At the scalar-relativistic PBE0 level, a free pair of neutral neon and selenium atoms (lowest electronic state found, classical scattering by the repulsive part of the potential, by centre-of-mass energy) (remark: not checked against measurements) shows a momentum-transfer cross section (at 100 eV) of 2.75 Å², a momentum-transfer cross section (at 300 eV) of 1.67 Å², a momentum-transfer cross section (at 1000 eV) of 0.807 Å² and a momentum-transfer cross section (at 3000 eV) of 0.365 Å².
According to scalar-relativistic LDA, a free pair of neutral bromine and hafnium atoms (lowest electronic state found, classical scattering by the repulsive part of the potential, by centre-of-mass energy) (remark: not checked against measurements) has a momentum-transfer cross section (at 100 eV) of 4.86 Å², a momentum-transfer cross section (at 300 eV) of 3.09 Å², a momentum-transfer cross section (at 1000 eV) of 1.73 Å² and a momentum-transfer cross section (at 3000 eV) of 0.967 Å².
According to scalar-relativistic LDA, a free pair of neutral potassium and rhenium atoms (lowest electronic state found, classical scattering by the repulsive part of the potential, by centre-of-mass energy) (remark: not checked against measurements) has a momentum-transfer cross section (at 100 eV) of 4.17 Å², a momentum-transfer cross section (at 300 eV) of 2.62 Å², a momentum-transfer cross section (at 1000 eV) of 1.44 Å² and a momentum-transfer cross section (at 3000 eV) of 0.750 Å².
At the scalar-relativistic PBE0 level, a free pair of neutral bromine and antimony atoms (lowest electronic state found, classical scattering by the repulsive part of the potential, by centre-of-mass energy) (remark: not checked against measurements) shows a momentum-transfer cross section (at 100 eV) of 5.11 Å², a momentum-transfer cross section (at 300 eV) of 3.18 Å², a momentum-transfer cross section (at 1000 eV) of 1.77 Å² and a momentum-transfer cross section (at 3000 eV) of 0.923 Å².
According to scalar-relativistic ωB97M-V, a free pair of neutral chromium and platinum atoms (lowest electronic state found, classical scattering by the repulsive part of the potential, by centre-of-mass energy) (remark: not checked against measurements) has a momentum-transfer cross section (at 100 eV) of 4.14 Å², a momentum-transfer cross section (at 300 eV) of 2.70 Å², a momentum-transfer cross section (at 1000 eV) of 1.57 Å² and a momentum-transfer cross section (at 3000 eV) of 0.861 Å².
At the scalar-relativistic Hartree-Fock level, a free pair of neutral osmium and lead atoms (lowest electronic state found, classical scattering by the repulsive part of the potential, by centre-of-mass energy) (remark: not checked against measurements) shows a momentum-transfer cross section (at 100 eV) of 6.18 Å², a momentum-transfer cross section (at 300 eV) of 4.02 Å², a momentum-transfer cross section (at 1000 eV) of 2.35 Å² and a momentum-transfer cross section (at 3000 eV) of 1.36 Å².
At the scalar-relativistic LDA level, a free pair of neutral cobalt and iridium atoms (lowest electronic state found, classical scattering by the repulsive part of the potential, by centre-of-mass energy) (remark: not checked against measurements) shows a momentum-transfer cross section (at 100 eV) of 3.98 Å², a momentum-transfer cross section (at 300 eV) of 2.66 Å², a momentum-transfer cross section (at 1000 eV) of 1.57 Å² and a momentum-transfer cross section (at 3000 eV) of 0.887 Å².
At the scalar-relativistic r2SCAN level, an isolated pair of neutral Mg and W atoms (lowest electronic state found, classical scattering by the repulsive part of the potential, by centre-of-mass energy) (remark: not checked against measurements) shows a momentum-transfer cross section (at 100 eV) of 3.84 Å², a momentum-transfer cross section (at 300 eV) of 2.26 Å², a momentum-transfer cross section (at 1000 eV) of 1.15 Å² and a momentum-transfer cross section (at 3000 eV) of 0.579 Å².